Crystal; System; Theory; Remark; Result
bare WC(0001), ending in W; ordered monolayer of the phosphonic acid C8H19O3P (R-PO(OH)2 → RPO3H* + ½ H2, R = octyl), 3.42 molecules/nm², 1 per cell; BEEF-vdW on rev-vdW-DF2 geometries; not checked against measurements; "per-molecule reaction energy ΔEr (from the uncoated surface and gaseous reactant, ΔEr < 0 favorable) -2.63 eV; bare-surface work function Φ0 5.09 eV"
clean silver (111) surface; ordered monolayer of the amine C8H19N (R-NH2 → RNH2*, R = octyl), 3.97 molecules/nm², 2 per cell; rev-vdW-DF2; "not checked against measurements; not every molecule is bonded to the surface"; "per-molecule reaction energy ΔEr (from the uncoated surface and gaseous reactant, ΔEr < 0 favorable) -1.07 eV; area-normalised energy of reaction between the uncoated substrate and the vapour (negative when exothermic) -4.2 eV/nm²"